First-principles data

formula; system; theory; shortest interfacial F-W bond, adsorbate F to substrate W [Å]; shortest interfacial W-O bond, adsorbate W to substrate O [Å]; maximum change in W–F bond length upon adsorption [Å]
WF6 adsorbed on W(110), with half a layer of O in threefold hollows (2×1); coverage 0.88 per nm², intact; r2SCAN+rVV10; 2.14; 2.02; 0.264